{"compound": "cubic Cd₂LiGe", "space_group": "F-43m, #216", "system": "in the unit cell of Mg₂LiGe", "method": "r2SCAN", "calculated VBM–CBM gap [eV]": 0.00}
{"compound": "hexagonal WMo₃S₈", "space_group": "P-6m2, #187", "method": "rVV10", "calculated VBM–CBM gap [eV]": 0.82}